## NaSc(SeO3)2 (space group Pnma)
r²SCAN results
energy above the convex hull: 0.0 meV per atom
E_coh per atom: 4.58 eV/atom
D_calc: 3.73 g/cm³